{"compound": "SiH3Cl* → SiH3* + Cl* on NiSi(111) (Ni/Si-terminated) with 1.9 nm⁻² of preadsorbed N,N'-dimethylacetamidinate", "system": "1.54 nm² cell, Me-amd: N,N'-dimethylacetamidinate", "method": "optB88-vdW//rev-vdW-DF2", "remark": "the same calculation in rev-vdW-DF2 missed its lab check on clean surfaces' barriers; the layer rearranges into a higher form than its reference, and a lower one may exist; the saddle has no imaginary mode on a rigid slab; the search may have missed a lower arrangement of the layer; a lower path, on which other bonds change too, may exist; the barrier may be too low, as DFT didn't follow the whole path; getting through the layer probably has a higher barrier", "reverse activation barrier from the separately adsorbed products [eV]": 1.38}
{"compound": "dissociation of adsorbed N(CH3)2 into adsorbed CH3NCH2 and H on Co/Si-terminated CoSi(100) at a preadsorbed Si coverage of 12.8 nm⁻²", "system": "1.17 nm² surface supercell", "method": "rev-vdW-DF2", "remark": "this method missed its lab check on clean surfaces' barriers; the surface itself rearranges; the barrier may be too high, as the path starts above the reactants' lowest state", "reverse activation barrier from the separately adsorbed products [eV]": 1.33}
{"compound": "reaction Si2H6* → SiH3SiH2* + H* on Ru/Si-terminated CsCl-type RuSi(110) precovered with 7.2 Cl per nm²", "system": "0.97 nm² surface supercell", "method": "optB88-vdW//rev-vdW-DF2", "remark": "the same calculation in rev-vdW-DF2 missed its lab check on clean surfaces' barriers; the surface itself rearranges; an adsorbate has partly split; the layer rearranges into a higher form than its reference, and a lower one may exist", "reverse activation barrier from the separately adsorbed products [eV]": 0.32}
{"compound": "surface step Si3H8* → SiH3SiH2SiH2* + H* on the Ni termination of δ-Ni2Si(100) (cell axes b < a < c) covered beforehand with 5.7 CO per nm²", "system": "1.05 nm² surface supercell", "method": "optB88-vdW//rev-vdW-DF2", "remark": "the same calculation in rev-vdW-DF2 missed its lab check on clean surfaces' barriers; the layer rearranges into a higher form than its reference, and a lower one may exist", "reverse activation barrier from the separately adsorbed products [eV]": 0.38, "energy of the transition state relative to the gas-phase reactant [eV]": -1.40, "energy of the transition state less that on the clean surface, both relative to the gas [eV]": 1.78}